Simulation summary

one Pt atom on free-standing monolayer 1H-MoS2 with one S vacancy in the upper face, at 6% biaxial tension | rev-vdW-DF2 on r2SCAN+rVV10 geometries (remark: the same calculation in r2SCAN+rVV10 missed its lab check) | energy at the most stable site relative to an adatom on the pristine sheet -3.00 eV | energy relative to an adatom on the pristine sheet at the transition state for passing through -0.68 eV